BaGeHgSr (F-43m), temperature: 300 by r2SCAN => lattice thermal conductivity along the most conductive direction at 300 K (BTE, r2SCAN) 0.66 W m-1 K-1, r2SCAN-BTE orientationally averaged lattice thermal conductivity at 300 K in the isotopically pure limit 0.66 W m-1 K-1, relative weight of four-phonon processes in the scattering of heat-conducting phonons at 300 K (r2SCAN Boltzmann transport) 11.6 %, phonon mean-free-path at a normalised accumulated thermal conductivity of 0.5 at 300 K (Peierls–Boltzmann equation, r²SCAN) 5.2 nm, r2SCAN phonon thermal conductivity in the a direction at 300 K from Boltzmann transport theory 0.66 W m-1 K-1, r2SCAN lattice thermal conductivity κ$_L$ in the b direction at 300 K from the phonon Boltzmann equation 0.66 W m-1 K-1
hafnium oxide (Pbcn), temperature: 300 by r2SCAN => lattice thermal conductivity along the most conductive direction at 300 K (BTE, r2SCAN) 15.16 W m-1 K-1, r2SCAN-BTE orientationally averaged lattice thermal conductivity at 300 K in the isotopically pure limit 13.37 W m-1 K-1, relative weight of four-phonon processes in the scattering of heat-conducting phonons at 300 K (r2SCAN Boltzmann transport) 3.5 %, phonon mean-free-path at a normalised accumulated thermal conductivity of 0.5 at 300 K (Peierls–Boltzmann equation, r²SCAN) 43.0 nm, r2SCAN phonon thermal conductivity in the a direction at 300 K from Boltzmann transport theory 14.95 W m-1 K-1, r2SCAN lattice thermal conductivity κ$_L$ in the b direction at 300 K from the phonon Boltzmann equation 9.67 W m-1 K-1; vs experimental value: HfO2 (phase not stated): thermal conductivity = 1.73 W/(m K) (ceramic)
Al$_{11}$NO$_{15}$ (P1) by r2SCAN => lattice thermal conductivity along the most conductive direction at 300 K (BTE, r2SCAN) 30.17 W m-1 K-1
Be$_4$Te$_5$Zn (P3m1), temperature: 300 by r2SCAN => lattice thermal conductivity along the most conductive direction at 300 K (BTE, r2SCAN) 31.44 W m-1 K-1, r2SCAN-BTE orientationally averaged lattice thermal conductivity at 300 K in the isotopically pure limit 31.57 W m-1 K-1, relative weight of four-phonon processes in the scattering of heat-conducting phonons at 300 K (r2SCAN Boltzmann transport) 8.8 %, phonon mean-free-path at a normalised accumulated thermal conductivity of 0.5 at 300 K (Peierls–Boltzmann equation, r²SCAN) 101.4 nm, r2SCAN phonon thermal conductivity in the a direction at 300 K from Boltzmann transport theory 31.44 W m-1 K-1, r2SCAN lattice thermal conductivity κ$_L$ in the b direction at 300 K from the phonon Boltzmann equation 31.44 W m-1 K-1